We ran r2SCAN+rVV10 on the reaction PH2C(CH3)3(g) → PHC(CH3)3* + H* (dissociative adsorption; PHC(CH3)3 goes to the Ga atom and H to the As atom) at two bonded surface atoms (bare Ga and bare As) on clean GaAs (110) facet (A = 1.35 nm² per surface cell) and found that its r(P-Ga), bond formed, in the product geometry is 2.35 Å and its r(H-As), bond formed, in the product geometry is 1.51 Å.